We ran r2SCAN on orthorhombic ordered Ge$_{0.5}$Si$_{0.5}$O$_2$(100) surface (space group #65) and found that its ionization energy is 8.02 eV.

When the (010) surface of Cs3Bi2V2O8(AsO4) (space group C2/c) is calculated with PBEsol, the ionization energy is 4.98 eV.

We ran r2SCAN on hexagonal Sr$_3$BP$_3$(11$\bar{2}$0) surface (space group #176) and found that its ionization energy is 3.28 eV.

When the (310) surface of PbSn2O6 (space group Pbcn) is calculated with r2SCAN, the ionization energy is 7.44 eV.

We ran r2SCAN on tetragonal CdAg$_2$GeS$_4$(001) surface (space group #111) and found that its ionization energy is 5.15 eV.

When hexagonal ZrCaO$_2$(10$\bar{1}$1) surface (space group #194) is calculated with r2SCAN, the ionization energy is 2.69 eV.

When tetragonal B$_2$AsP(112) surface (space group #115) is calculated with r2SCAN+rVV10, the ionization energy is 5.55 eV.

When cubic CaTe$_2$(100) surface (space group #205) is calculated with r2SCAN+rVV10, the ionization energy is 5.43 eV.

We ran r2SCAN on orthorhombic caesium orthovanadate(001) surface (space group #62) and found that its ionization energy is 3.19 eV.

We ran r2SCAN on monoclinic AgCuP$_4$(100) surface (space group #4) and found that its ionization energy is 4.16 eV.

When the (0001) surface of MgMnO3 (space group R-3) is calculated with r2SCAN+U, the ionization energy is 5.83 eV.

When the (110) surface of RuSiSe (space group Pmn21) is calculated with r2SCAN, the ionization energy is 5.12 eV.

When rhombohedral VMg$_3$S$_4$(01$\bar{1}$8) surface (space group #166) is calculated with r2SCAN+rVV10, the ionization energy is 4.00 eV.

When orthorhombic magnesium cobaltite(100) surface (space group #62) (non-spin-polarized) is calculated with r2SCAN, the ionization energy is 4.50 eV.

When monoclinic Al$_3$BS$_6$(001) surface (space group #4) is calculated with r2SCAN, the ionization energy is 7.01 eV.

We ran r2SCAN+rVV10 on stannite-type CCdTS(001) surface and found that its ionization energy is 5.16 eV.